DFT results

Task: estimate the HSE06@PBE result for the (010) surface of HfZrO4 (space group Pc) (10.1 Å film).
Answer: theoretical E_g^dir 5.302 eV